Compound, Symmetry, Method, Mean density of states in a window of roughly ±0.2 eV centred on EF [states/eV per atom], Electron spin polarization in an energy window around EF [%], Highest spin magnetic moment among all atomic sites [μB]
IrCo7Ni2, "C2/m, No. 12", DFT-HSE06, 0.352, -28.67, 2.079